1. fluorinated monoclinic HfO2(-111) with 18.3 F per nm², after 2.3 exchanges per nm² of O for 2 F, one impact of a neutral 25 eV Ar atom, straight down the normal, aimed 1.32 Å off the F atom sitting 1.0 Å above the top and 0.56 Å off the Hf atom sitting 0.5 Å below the top, slab at 0 K: r2SCAN molecular dynamics (remark: not checked against measurements; one trajectory, not a mean) θ_out of reflected Ar w.r.t. the surface normal 78 deg, total scattering angle of reflected Ar with respect to the incident beam direction 102 deg